Calculated properties

When RuWCN in Amm2 is calculated with DFT-r2SCAN, the near-Fermi-level density of states (DOS, window half-width ≈ 0.2 eV) is 0.373 states/eV per atom.